First-principles data

crystal & system & method & remark & transition level above valence band of 4H-SiC (+1/0) [eV] \\
\hline
Si dangling bond (backed by two C and one N) with added SH near the interface of nitrided SiO2 on 4H-SiC(11-20) & 0.7 Å deep in the 4H-SiC, measured from interface 2 & hybrid DFT (HSE06) & one site in one model; one charge is only metastable; a lower structure may be missing; this method missed its lab check & -0.26 \\